DFT results

gadolinium disilicate (Gd₂Si₂O₇) [C2/m, #12], +1.5% biaxial (100) strain at constant perpendicular cell length by hybrid DFT (HSE06) -> largest local spin magnetic moment μ_spin 6.941 Bohr magnetons, E(ε) − E(0) 5.475 meV atom⁻¹, average in-plane normal stress (+ tensile, − compressive) 4.237 GPa
CrBa₂SbO₆ [Fm-3m, #225] by DFT (r2SCAN) -> largest local spin magnetic moment μ_spin 2.579 Bohr magnetons
Co₃NCl₂I [Pm, #6] by r2SCAN+rVV10 -> largest local spin magnetic moment μ_spin 1.669 Bohr magnetons
BaMnWO6 [P312], +2% uniaxial strain along [11-20] by DFT-PBEsol -> largest local spin magnetic moment μ_spin 2.526 Bohr magnetons, E(ε) − E(0) 2.347 meV atom⁻¹, tension-positive uniaxial stress 2.687 GPa
MnK₂Cl₄Br₂ [I4/mmm, #139] by EV93 -> largest local spin magnetic moment μ_spin 3.019 Bohr magnetons
hexagonal FeInO₃ [P6₃/mmc, #194], pressurized to 12 GPa by hybrid DFT (HSE06) (remark: not the ground state) -> largest local spin magnetic moment μ_spin 4.088 Bohr magnetons
MgCr₂O₅ (magnesium chromium oxide) [Cmcm, #63] by DFT-PBEsol (remark: doubtful: two programs disagree under PBEsol) -> largest local spin magnetic moment μ_spin 1.562 Bohr magnetons
FeAuF₆ (iron gold fluoride) [R-3, #148], +1.6% biaxial (10-10) strain at constant perpendicular cell length by hybrid DFT (HSE06) -> largest local spin magnetic moment μ_spin 4.185 Bohr magnetons, E(ε) − E(0) 1.650 meV atom⁻¹, average in-plane normal stress (+ tensile, − compressive) 1.112 GPa
LiNi2IO6 [R3] by WC -> largest local spin magnetic moment μ_spin 1.440 Bohr magnetons
Ba2VO4 [I4/mmm], +3% biaxial strain in the (100) plane, other dimensions held by DFT (r2SCAN) -> largest local spin magnetic moment μ_spin 0.854 Bohr magnetons, E(ε) − E(0) 17.12 meV atom⁻¹, average in-plane normal stress (+ tensile, − compressive) 5.435 GPa
PtNi₃O₆ (platinum nickel oxide) [R3, #146], +3% biaxial (0001) strain at constant perpendicular cell length by AM05 -> largest local spin magnetic moment μ_spin 1.286 Bohr magnetons
NiZrF₆ (nickel zirconium fluoride) [Fm-3m, #225] by PBEsol+U -> largest local spin magnetic moment μ_spin 1.819 Bohr magnetons